Simulation summary

CdAt2 (#137) by HSE06+D3 (remark: without LO-TO splitting) => maximum zone-center phonon frequency (no LO-TO splitting) 155 cm-1
Ni2Si3 (P63/mmc) by r2SCAN (remark: without LO-TO splitting) => maximum zone-center phonon frequency (no LO-TO splitting) 385 cm-1
cesium gold phosphide Cs3Au3P2 (#166), +1.5% uniaxial deformation along [11-20] by r2SCAN (remark: without LO-TO splitting) => maximum zone-center phonon frequency (no LO-TO splitting) 307 cm-1
Sc-Pt-Ir compound Sc4PtIr3 (#139) by PET-OMat-S (machine-learned potential) (remark: without LO-TO splitting) => maximum zone-center phonon frequency (no LO-TO splitting) 326 cm-1
Ti3C2Ta (P63/mmc) by SevenNet-0 (machine-learned potential) (remark: without LO-TO splitting) => maximum zone-center phonon frequency (no LO-TO splitting) 663 cm-1
Mg4TiAg (P4/mmm) by PBEsol (remark: without LO-TO splitting) => maximum zone-center phonon frequency (no LO-TO splitting) 263 cm-1
CaSb2SnO6 (#146), under +0.75% shear between [1-100] and [0001] by r2SCAN (remark: without LO-TO splitting) => maximum zone-center phonon frequency (no LO-TO splitting) 718 cm-1
Ga2AlBP4 (#38) by PBEsol (remark: without LO-TO splitting) => maximum zone-center phonon frequency (no LO-TO splitting) 615 cm-1
Rb2TeO2F4 (#87) by PBEsol (remark: without LO-TO splitting) => maximum zone-center phonon frequency (no LO-TO splitting) 804 cm-1
fluorite-type PtSn2 (#225), -1% equibiaxial strain in (111) by HSE06 (remark: without LO-TO splitting) => maximum zone-center phonon frequency (no LO-TO splitting) 150 cm-1
Sr-Co-Ga compound SrCo3Ga2 (#191), constrained to the SrIr3Ga2 lattice by PET-OMat-S (machine-learned potential) (remark: without LO-TO splitting) => maximum zone-center phonon frequency (no LO-TO splitting) 208 cm-1
WMoO6 (R3m), at 8 GPa by HSE06 (remark: without LO-TO splitting) => maximum zone-center phonon frequency (no LO-TO splitting) 1141 cm-1
magnesium cadmium zinc sulfide MgCdZnS3 (#160) by r2SCAN (remark: without LO-TO splitting) => maximum zone-center phonon frequency (no LO-TO splitting) 365 cm-1
Zn2Hg2SeTe3 (P3m1) by Stillinger-Weber (force field) (remark: without LO-TO splitting) => maximum zone-center phonon frequency (no LO-TO splitting) 272 cm-1
Ta3Mo5 (Fmmm) by PET-MAD-S 1.6 (machine-learned potential) (remark: without LO-TO splitting) => maximum zone-center phonon frequency (no LO-TO splitting) 229 cm-1
Cr-Rh compound CrRh3 (#221) by rVV10 (remark: without LO-TO splitting) => maximum zone-center phonon frequency (no LO-TO splitting) 224 cm-1